Within vdW-DF3-opt2, AlKS2 [#5] is found to have a heat of formation of -1.4 eV/atom.